Computed values

[r2SCAN+rVV10] CoKS2 in P6_3/mmc: magnetic moment = 0.00 Bohr magnetons per atom
[r2SCAN meta-GGA] TlBiO2 in P2/c: formation energy from the elements = -1.05 eV/atom